Simulation summary

r²SCAN+rVV10 gives the band of the Si-C stretch of CH3 bonded to Si (one mode per cell) at the reacting site after the step O-H* + HfCl4 → O-HfCl3* + HCl on alpha-cristobalite SiO₂(101) with mixed OSiMe3/OH termination (2.4 and 2.4 groups/nm², respectively) (computational cell 1.6 nm² in area) (remark: such values missed their lab check in r2SCAN+rVV10; one of several forms of this termination; the product may have lower forms; less sure, as it couples to atoms that were held) a ν̃_harm of 670 cm^-1.
HSE06 gives a complex of an In-for-Hf substitution and interstitial Li in monoclinic HfO₂ (P2₁/c, no. 14) (charge -1, spin 1/2, about C1 symmetry, nucleus: Hf with 7 O at 2.07 to 2.24 Å and 1 Li at 2.53 Å, with the most spin) (remark: this charge is never the stable one) a Voronoi spin population of the atom of 0.303 electrons, a N_s↑ − N_s↓ in the atom's PAW sphere of 0.002 electrons, a site-projected net spin of p character (PAW sphere) of 0.003 electrons and a d-orbital spin population in the atom's PAW sphere of 0.271 electrons.
r²SCAN with HSE06 band edges predicts that interstitial Pt in ordered PbZr₀.₅Ti₀.₅O₃ (R3m, no. 160) (remark: a lower state may be missing; spin-orbit coupling matters here, and is left out; less sure for a partly filled d or f shell; a charge may not be stable; an unsure finite-size correction; the host's gap is unsure) has a charge-state transition level (+5/+4) referenced to the VBM of 0.18 eV and a charge-state transition level (+5/+4) under the CBM of 3.70 eV.
RPBE//rev-vdW-DF2 predicts that the dissociation of adsorbed SiH₄ into adsorbed SiH₃ and H on I-precovered Mo(110) (6.2 I atoms per nm²) (slab area 1.12 × 10⁻¹⁴ cm² per cell) (remark: any barrier to entering the layer is left out; the saddle is mainly another motion than the bond's breaking) has an E_a,app (from the gas-phase reactant) of 0.76 eV.